Calculated properties

When the transition state in the aqueous cleavage of the Ga-O bond of GaCl2(H2O)-OGa(OH)2(H2O) (a cluster model of Ga2O3) by water (3 further explicit waters, in pure water, hydrolysis; at this point: Ga-O breaks) is calculated with B3LYP-D4/C-PCM, the gallium–oxygen separation along the bond to the leaving group is 2.633 Å and the absolute value of the imaginary frequency is 71 cm-1.
We ran B3LYP-D4/C-PCM on the first transition state (TS1) for HF2⁻ attack on GaCl2(H2O)-OGa(OH)2(H2O) (a cluster representing Ga2O3) leading to Ga–O bond rupture in water (3 further explicit waters, etchant at 1 mol/L, a path on which the metal first binds the new group; at this point: Ga-F forms) and found that its gallium–oxygen separation along the bond to the leaving group is 1.872 Å, its absolute value of the imaginary frequency is 121 cm-1, its r(Ga–F, forming) is 2.528 Å and its attack angle relative to the bond to the leaving group is 80 °.
When the second transition state of Ga-O bond rupture in GaCl2(H2O)-OGa(OH)2(H2O), modelling Ga2O3, by H2O2(aq) keeping its O-O bond (3 further explicit waters, etchant at 1 mol/L, a path on which the metal first binds the new group; at this point: Ga-O breaks) is calculated with B3LYP-D4/C-PCM, the gallium–oxygen separation along the bond to the leaving group is 2.562 Å and the absolute value of the imaginary frequency is 68 cm-1.